First-principles data

| Compound | Case | Functional | Remark | Result |
|---|---|---|---|---|
| amorphous indium-gallium oxide (3:1 In:Ga) | O vacancy holding one H (charge 0; as H on metal; the missing O was bonded to 2 In and 1 Ga; nearest metals In at 2.0 Å, In at 2.1 Å, In at 3.4 Å, In at 3.5 Å and In at 3.7 Å) | LAK on r2SCAN geometries | not checked against measurements; a learned potential made the glass; this form is never the stable one in HSE06 | RMS field spread σB of the whole In, Ga and H EPR hyperfine pattern about its center of gravity 297.9 mT; standard deviation σ of the entire In, Ga and H hyperfine pattern in ESR after removing the nucleus with the largest contribution 147.5 mT; unpaired-spin participation ratio relative to the cell size (about 180 atoms) 0.039 |
| neutral Mg atom interacting with a neutral Ru atom in vacuum | lowest electronic state found, the interaction energy over the bare nuclei's repulsion | scalar-relativistic r2SCAN | not checked against measurements | ratio of the interatomic potential to the unscreened nuclear Coulomb repulsion at 0.5 Å 0.0675; ratio of the interatomic potential to the unscreened nuclear Coulomb repulsion at 0.6 Å 0.0453; ratio of the interatomic potential to the unscreened nuclear Coulomb repulsion at 0.7 Å 0.0319; ratio of the interatomic potential to the unscreened nuclear Coulomb repulsion at 0.8 Å 0.0232; ratio of the interatomic potential to the unscreened nuclear Coulomb repulsion at 0.9 Å 0.0168; ratio of the interatomic potential to the unscreened nuclear Coulomb repulsion at 1 Å 0.0120 |
| amorphous HfO2 with 6.7 OH per nm² | C atom (bonded to 2 H and 2 C; level with the adsorbate-free surface's top heavy atom) of intact adsorbed BuSH, coverage 0.84 per nm² | r2SCAN ΔSCF on r2SCAN+rVV10 geometries | not checked against measurements; one small patch, and a learned potential made the glass | core-level C 1s binding-energy shift (relative to C bonded to 2 H and 2 C in gaseous BuSH, 1.52 and 1.53 Å from its heavy neighbours) -1.33 eV; initial-state part of the C 1s shift (relative to C bonded to 2 H and 2 C in gaseous BuSH, 1.52 and 1.53 Å from its heavy neighbours) -0.23 eV; final-state (screening) part of the C 1s shift (relative to C bonded to 2 H and 2 C in gaseous BuSH, 1.52 and 1.53 Å from its heavy neighbours) -1.10 eV |
| interstitial O near the interface of amorphous HfO2 on amorphous InGaZnO4 | 1.8 Å into the amorphous HfO2 from interface 1, bonded to 3 Hf at charge +2, bonded to 1 Ga + 2 Hf + 1 In at charge -2 | HSE06 | one site in one model; a metastable level; the defect moves or rebonds away from this site; its depth differs with its charge; this method missed its lab check | -1/-2 trap level above the valence band edge of amorphous InGaZnO4 1.08 eV; EC − Et (-1/-2, a-InGaZnO4) 1.55 eV; -1/-2 trap level above the valence band edge of amorphous HfO2 0.77 eV; EC − Et (-1/-2, a-HfO2) 4.79 eV |